DFT results

compound; symmetry; theory; result
Na3Ni(CO3)(PO4); P21/m; r2SCAN+U; "ratio of bulk modulus to shear modulus 2.90; longitudinal sound velocity v_L 5.86 km s⁻¹; transverse speed of sound 2.85 km s⁻¹; mean sound velocity v_m 3.20 km s⁻¹; Debye temperature θ_D 423 K; κ_L,min 1.3 W/mK"
La3PuO6; R-3; r2SCAN+U; "average Bader charge of La 2.10 e; average Bader charge of Pu 2.06 e; average Bader charge of O -1.39 e"
Tb9Sb5O5; P4/n; r²SCAN; "hyperbolic window width 0.35 eV; absorptive part ε_2 of the interband dielectric function averaged from 800 to 2500 nm 2.8"
V5Mo2Rh; I4/mmm; r²SCAN; "elastic constant C11 429 GPa; elastic constant C12 131 GPa; elastic constant C13 142 GPa; elastic constant C33 419 GPa; elastic constant C44 72.0 GPa; elastic constant C66 72.4 GPa"